When 3R-MoS2 (space group R3m) (+1.5% shear strain between [0001] and [11-20]) is calculated with LDA (remark: doubtful: the result may have an error that comes from the set-up or the analysis), the mean electron mass is 0.58 m_e. In the lab, MoS2 (P63/mmc) shows an electron mass of 0.85 m_e (approximate, electron-doped surface layer, density of order 1e13 cm-2, ARPES). When CuGaAsCl (space group #24) is calculated with PBE+D3(BJ), the mean electron mass is 0.10 m_e.